Relaxed structures from a DFT study of the reaction N-TaCl4* + N2H4 → N-TaCl3(NHNH2)* + HCl (co-reactant's ligand exchange; following N-H* + TaCl5 → N-TaCl4* + HCl; the grafted Ta is bonded to one N of the surface; one surface proton has also moved) on β-Si3N4(0001) with 6.0 NH2 and 6.0 NH per nm²

They can include metastable forms, forms that only their symmetry keeps from distorting, and reference structures, such as a clean host or a free molecule. Many lattices were held, and may come from another functional. Learned potentials proposed many of the starting structures, and made any amorphous part.

A slab (3 Cl, 47 H, 71 N, 45 Si and 1 Ta atoms), relaxed in r2SCAN+rVV10 with the first 60 atoms held:
167
Lattice="13.1581 0 0 -6.5791 11.3953 0 0 0 27.5" pbc="T T F"
H 10.907 0.976 6
H 6.859 1.361 6
H 1.971 1.461 6
H 4.328 4.775 6
H 0.28 5.159 6
H 8.55 5.26 6
H -2.251 8.573 6
H 6.859 8.958 6
H 1.971 9.058 6
H 4.546 1.866 6.36
H -0.657 2.727 6.36
H 9.269 3.005 6.359
H -2.033 5.664 6.36
H 5.922 6.525 6.36
H 2.689 6.803 6.359
H 4.546 9.463 6.36
H -0.657 10.323 6.36
H -3.89 10.602 6.359
N 8.772 0 7.197
Si 10.487 0.212 7.197
Si 7.731 1.379 7.197
Si 1.52 2.207 7.197
N -0.203 2.392 7.197
N 4.609 2.426 7.197
N 8.752 2.779 7.197
N 2.193 3.798 7.197
Si 3.908 4.011 7.197
Si 1.152 5.177 7.197
Si 8.099 6.006 7.197
N -1.97 6.225 7.197
N 6.376 6.191 7.197
N 2.173 6.577 7.197
N -4.386 7.597 7.197
Si -2.672 7.809 7.197
Si 7.731 8.975 7.197
Si 1.52 9.804 7.197
N -0.203 9.989 7.197
N 4.609 10.023 7.197
N -4.406 10.375 7.197
N 4.386 0 8.649
N 10.985 1.02 8.649
N 1.97 1.372 8.649
N 6.783 1.406 8.649
Si 5.059 1.591 8.649
Si -1.152 2.42 8.649
Si 9.251 3.586 8.649
N -2.193 3.799 8.649
N 4.406 4.818 8.649
N 0.203 5.205 8.649
N 8.549 5.171 8.649
Si -1.52 5.389 8.649
Si 5.427 6.218 8.649
Si 2.672 7.384 8.649
N 4.386 7.597 8.649
N -2.173 8.617 8.649
N 1.97 8.969 8.649
N 6.782 9.003 8.649
Si 5.059 9.188 8.649
Si -1.152 10.017 8.649
Si -3.908 11.183 8.649
Si 10.493 0.201 10.103
Si 7.74 1.39 10.1
Si 1.504 2.208 10.101
N -0.22 2.394 10.095
N 4.614 2.413 10.09
N 8.764 2.79 10.094
N 2.189 3.8 10.129
Si 3.911 3.997 10.098
Si 1.156 5.189 10.103
Si 8.087 6.007 10.101
N -1.961 6.212 10.096
N 6.362 6.19 10.093
N 2.183 6.59 10.097
N -4.384 7.598 10.129
Si -2.663 7.798 10.103
Si 7.738 8.987 10.102
Si 1.505 9.803 10.102
N -0.218 9.987 10.094
N 4.613 10.008 10.096
N -4.401 10.39 10.093
N 2.193 11.392 10.131
N 6.795 1.422 11.548
Si 5.075 1.583 11.547
N 4.409 4.8 11.55
N 10.989 1.002 11.556
N 1.952 1.379 11.553
Si -1.163 2.408 11.559
Si 9.248 3.602 11.556
N -2.19 3.802 11.65
N 0.217 5.239 11.563
N 8.532 5.174 11.553
Si -1.508 5.393 11.563
Si 5.42 6.2 11.554
Si 2.677 7.399 11.55
N 4.39 7.594 11.647
N -2.163 8.6 11.557
N 1.941 8.965 11.566
N 6.792 9.012 11.553
Si 5.077 9.183 11.554
Si -1.167 10.009 11.552
Si -3.918 11.199 11.556
N -2.197 11.394 11.64
N -0.153 2.422 12.935
N 4.558 2.441 12.924
N 8.752 2.731 12.937
N 6.418 6.209 12.938
N -0.164 10.051 12.943
N 4.552 10.05 12.931
N -4.42 10.326 12.934
Si 10.476 0.234 13.026
Si 7.716 1.377 13.019
Si 1.54 2.211 13.019
Si 3.908 4.009 13.01
Si 1.147 5.156 13.021
Si 8.113 6.002 13.018
N -2.025 6.257 12.95
N 2.206 6.529 12.968
Si -2.697 7.836 13.022
Si 7.718 8.96 13.02
Si 1.529 9.834 13.012
N 8.769 0.01 13.168
N 2.2 3.804 13.166
N 8.761 7.592 13.165
H 4.145 1.81 13.612
H 9.506 2.683 13.626
H -0.495 3.086 13.631
H -2.491 5.622 13.604
H 3.032 6.346 13.555
H 6.076 6.886 13.622
H -3.672 10.274 13.629
H -0.461 10.806 13.571
H 4.275 9.423 13.681
H 1.978 7.896 14.043
N 10.915 1.127 14.427
N 6.697 1.291 14.4
N 2.111 1.391 14.424
N 4.342 4.91 14.402
N 0.139 5.08 14.418
N 8.69 5.183 14.424
N -2.278 8.776 14.398
N 1.955 8.889 14.425
N 6.72 8.884 14.428
H -1.38 9.238 14.407
H 6.028 2.033 14.547
H -0.601 5.766 14.48
H 1.804 0.44 14.579
H 11.893 1.336 14.575
H 8.379 4.235 14.585
H 5.307 5.156 14.564
H 6.114 9.668 14.627
H -0.239 7.888 15.202
H 10.456 0.832 15.279
H 7.151 1.007 15.259
H 2.087 1.933 15.277
H 3.85 4.707 15.26
H 0.643 4.992 15.292
H 8.658 5.732 15.274
H -2.524 8.425 15.316
H 7.202 8.584 15.266
N 0.129 7.926 16.148
Ta 1.894 8.752 16.359
Cl 3.717 7.338 16.495
Cl 2.036 11.049 16.68
H -0.848 6.437 17.039
N -0.892 7.456 17.018
H -0.646 7.77 17.954
Cl 1.512 8.49 18.723
